First-principles data

Calculations on Cs2LiInCl6 (R-3m) with r2SCAN+rVV10 yield an rms vibrational amplitude of chlorine in the c direction at 298 K of 0.147 angstrom and an rms thermal displacement of Cl atoms normal to the c axis at 298 K of 0.146 angstrom.

Calculations on monoclinic KHTeOF₄ (P2₁) with r²SCAN yield a max. longitudinal piezo coefficient e of 0.15 C m⁻², a longitudinal d_max of 8.3 pC/N, a magnitude of the hydrostatic piezoelectric coefficient dh of 0.5 pC/N, a maximum longitudinal piezoelectric voltage coefficient of 166 mV m/N, a highest electromechanical coupling constant K² (thickness mode) of 1.1 % and a maximum effective transverse piezoelectric coefficient e31,f of 0.27 C m⁻².

Calculations on orthorhombic SnS (Cmc2₁) with HSE06 with spin–orbit coupling yield an intrinsic Seebeck coefficient at 900 K of -191 uV/K.

Calculations on cubic In₂Cu (Fm3̄m) with r²SCAN yield a (1/ρ)(dρ/dT) at 300 K of 0.35 % per K, a 77 K resistivity of 0.93 uOhm cm, a lowest 8 nm nanowire resistivity among the three axes at 300 K of 15 uOhm cm, a current-weighted average electron MFP ⟨ℓ⟩ at 300 K of 20 nm, a τ_Drude (300 K) of 14 fs and a carrier thermal conductivity at 300 K according to the Wiedemann–Franz law of 150 W/m·K.

With r2SCAN with spin–orbit coupling, we obtain for free holes in 1:2 ordered perovskite Ta₂CaBa₃O₉ a thermoelectric power at 300 K and a carrier density of 1e+18 cm⁻³ of 752 uV/K, a thermoelectric power at 300 K and a carrier density of 1e+19 cm⁻³ of 554 uV/K, a thermoelectric power at 300 K and a carrier density of 1e+20 cm⁻³ of 357 uV/K and a thermoelectric power at 300 K and a carrier density of 1e+21 cm⁻³ of 168 uV/K.

With r²SCAN, we obtain for CdTi₂C MAX phase an a-axis plasma energy of 4.9 eV and a c-axis plasma frequency of 1.9 eV.

With r2SCAN+rVV10, we obtain for orthorhombic Ga₂Se₂S (Imm2) a F_vib(50 K) of 33 meV/atom, a F_vib(100 K) of 29 meV/atom, a F_vib(200 K) of 10 meV/atom, a F_vib(298 K) of -20 meV/atom, a F_vib(600 K) of -154 meV/atom and a F_vib(1000 K) of -391 meV/atom.

With r²SCAN, we obtain for Al2(HPO3)3 (P63/m) an rms vibrational amplitude of aluminum in the c direction at 298 K of 0.064 angstrom, an rms thermal displacement of Al atoms normal to the c axis at 298 K of 0.094 angstrom, an rms vibrational amplitude of hydrogen in the c direction at 298 K of 0.168 angstrom, an rms thermal displacement of H atoms normal to the c axis at 298 K of 0.151 angstrom, an rms vibrational amplitude of phosphorus in the c direction at 298 K of 0.071 angstrom and an rms thermal displacement of P atoms normal to the c axis at 298 K of 0.082 angstrom.